Simulation summary

Lu3SeP2 (Immm) by PET-OMat-S (machine-learned potential) => K_0 91 GPa
ZnInGaTe₄ (I4̄) by PET-OMAD-S (machine-learned potential) => K_0 36 GPa
ordered YScSe₀.₅S₁.₅ (Pm) by GGA-PBEsol => K_0 98 GPa
Ba2ZnO2I2 (C2/m) by PET-MAD-S 1.6 (machine-learned potential) => K_0 32 GPa
C11b Ti₂Pd by PET-OMAD-S (machine-learned potential) => K_0 137 GPa
Sc₂Sn (I4/mmm) by GGA-PBEsol => K_0 69 GPa
BaLa₂YRu (P4/mmm) by MACE-MPA-0 (machine-learned potential) => K_0 43 GPa
RhAu₃ (Pm3̄m) by GGA-PBEsol => K_0 199 GPa